GGA-PBEsol predicts that TaGa2Al3 (space group P-4m2) has a formation energy of -0.1 eV/atom.
SOGGA11 gives Ti2Ni3 (space group C2/m) a formation energy of -0.4 eV/atom.
MACE-MPA-0 (machine-learned potential) gives Al2GaAs3 (space group R3) a formation energy of -0.4 eV/atom.
MACE-MPA-0 (machine-learned potential) gives ordered SnS0.6Se0.4 (space group Immm) a formation energy of -0.4 eV/atom.